DFT results

r²SCAN predicts that ZrTi2ZnN (P4/mmm) has a Zr 4d PDOS at E_F (states/eV/Zr atom) of 0.60, a Ti 3d PDOS at E_F (states/eV/Ti atom) of 0.78, a Zn 3d PDOS at E_F (states/eV/Zn atom) of 0.018 and a N 2p PDOS at E_F (states/eV/N atom) of 0.033.

r²SCAN predicts that InSnTe (R-3m) has an electronic band gap at the r2SCAN level without SOC of 0.11 eV.

r²SCAN gives Ti2CoB2 (P4/mbm) a real part of the dielectric function at 633 nm of 11 and an imaginary relative permittivity (2nk) at 633 nm of 21.

r2SCAN+rVV10 predicts that NaTlTcCl6 (P-31c) has a barycentre of the filled part of the Cl 3p band referenced to the valence band edge E_v of -2.29 eV.

r2SCAN shifted to the HSE06 gap gives NaAmMo2O8 (I-4) a direct absorption edge (α = 1 μm⁻¹) of 3.47 eV, a computed absorption onset energy minus bandgap of 0.07 eV, a direct absorption edge (α = 10 μm⁻¹) of 3.57 eV, a direct optical absorption coefficient α at λ = 589 nm of 0.00 per μm and a photovoltaic efficiency limit of a 0.5 μm film from direct optical transitions of 0.8 %.

r2SCAN+rVV10 shifted to the HSE06 gap gives CeMgI6 (P-31m) a computed absorption onset energy minus bandgap of 0.22 eV, a direct absorption edge (α = 10 μm⁻¹) of 2.09 eV, a direct optical absorption coefficient α at λ = 589 nm of 10 per μm and a photovoltaic efficiency limit of a 0.5 μm film from direct optical transitions of 23.3 %.

r2SCAN+rVV10 gives C14H18HgI2N2 (P-1) a C 2p electron count per atom (filled states) of 2.9, a barycentre of the filled part of the C 2p band referenced to the valence band edge E_v of -4.64 eV, an I 5p electron count per atom (filled states) of 5.5 and a barycentre of the filled part of the I 5p band referenced to the valence band edge E_v of -0.70 eV.

r2SCAN+rVV10 gives Cs3Cu2SnBr9 (P-3m1) a Sn 5p electron count per atom (filled states) of 1.8, a Br 4p electron count per atom (filled states) of 5.5 and a mean energy of the filled bromine 4p states measured from the Fermi level of -2.71 eV.

r2SCAN + SOC gives Tl2Cu2ZrS4 (C2/m) a r2SCAN-calculated gap including spin-orbit effects of 0.43 eV.

r²SCAN predicts that NbV2Rh (P4_2/mmc) has a Fermi-level density of states of 0.61 per eV per atom.

r²SCAN predicts that GdMg2Cu9 (P6_3/mmc) has a bulk modulus K of 112 GPa.

r²SCAN predicts that V3WMo8 (Immm) has a real part of the dielectric function at 633 nm of 0.26 and an imaginary relative permittivity (2nk) at 633 nm of 27.